Computed values

formula & symmetry & case & theory & remark & formation energy [eV/atom] & lab value \\
\hline
hexagonal niobium disilicide & - & - & LDA & doubtful: it includes the strain energy of another functional's geometry & -0.64 & formation enthalpy = -138.1 kJ/mol (hexagonal, 298 K) \\
CaSb & R3m & - & r2SCAN & - & -1.02 & - \\
Ca2MgV2O8 & #166 & - & LDA & doubtful: it includes the strain energy of another functional's geometry & -2.97 & - \\
MgZn3S3Te & #6 & - & r²SCAN+D3(BJ) & - & -1.04 & - \\
CaTi2In4 & #139 & - & r2SCAN & - & -0.34 & - \\
Sc2Al3InTe8 & #12 & - & BLYP & doubtful: it includes the strain energy of another functional's geometry & -0.69 & - \\
Ba2AuCu & #38 & - & r2SCAN & - & -0.39 & - \\
YAg2Al2 & #129 & - & PET-OMAD-S (machine-learned potential) & - & -0.37 & - \\
TiNb7Al4C4 & #156 & - & r²SCAN+SOC & - & -0.66 & - \\
CaCdPH & #186 & - & HSE06 & - & -0.64 & - \\
PdCu2Sn4 & R-3m & - & PBEsol & - & -0.18 & - \\
PdNi2RhO6 & #146 & - & r2SCAN & doubtful: two programs disagree under PBEsol & -0.94 & - \\
trivanadium tetrasulfide & #12 & - & PBEsol & not the ground state & -1.12 & - \\
MoSi2O6 & C2/c & - & HSE06 & - & -2.43 & - \\
CoNi3Cu2 & #164 & - & PET-OMat-S (machine-learned potential) & - & 0.04 & - \\
Pb2TeS & #47 & - & LDA & - & -0.45 & - \\
Ca2Zn3Ge & #26 & - & r2SCAN & doubtful: it includes the strain energy of another functional's geometry & -0.44 & - \\
LaBiO2Se & #11 & - & PBEsol+D3(BJ) & doubtful: it includes the strain energy of another functional's geometry & -2.06 & - \\
Ag2Te2Se & #12 & - & mBEEF & doubtful: it includes the strain energy of another functional's geometry & 0.03 & - \\
Sc4Li2Al3Ga & Amm2 & - & HSE06 & - & -0.34 & - \\
La2NiGa10 & #139 & - & PET-OMat-S (machine-learned potential) & - & -0.48 & - \\
Sc2ZrN3 & #164 & - & PET-MAD-S 1.6 (machine-learned potential) & - & -2.17 & - \\
Ti3Ru & Immm & - & SG4 & doubtful: it includes the strain energy of another functional's geometry & -0.39 & - \\
Y4NiPd3As4 & #6 & - & r2SCAN & - & -1.26 & - \\
TiRuP & P-62m & - & rMS-RPBEl & doubtful: it includes the strain energy of another functional's geometry & -1.04 & - \\
ZrNbN2 & #186 & - & BEEF-vdW & - & -1.23 & - \\
Ni5AsTe2 & I4/mmm & sheet, 1 layer & optB88-vdW & doubtful: it includes the strain energy of another functional's geometry & -0.01 & - \\
Zr2TiGe2 & P4/mbm & - & LDA & doubtful: it includes the strain energy of another functional's geometry & -0.84 & - \\
TaMoRhCo & #69 & - & PET-OMat-S (machine-learned potential) & - & -0.18 & - \\
Y3Sc2Sb3 & #193 & - & PET-MAD-S 1.6 (machine-learned potential) & - & -1.07 & - \\
MgPb3S2Se2 & R3m & - & PET-MAD-S 1.6 (machine-learned potential) & - & -0.88 & - \\
NiBi2 & #205 & - & MACE-MPA-0 (machine-learned potential) & - & 0.02 & - \\